Calculated properties

Crystal; Symmetry; Theory; Plasma frequency [eV]; Rms Fermi velocity [×10⁵ m/s]; Resistivity times mean free path [×10⁻¹⁶ Ω m²]; Lowest plasma frequency [eV]; Highest plasma frequency [eV]; Resistivity times mean free path along best axis [×10⁻¹⁶ Ω m²]
IrAsTe4; P2/m, #10; r2SCAN+rVV10; 4.47; 6.53; 18.5; 4.15; 4.78; 16.6
Ba2InSnS5; Cmc2_1, #36; r2SCAN+rVV10; 2.31; 6.93; 66.7; 0.83; 3.71; 28.2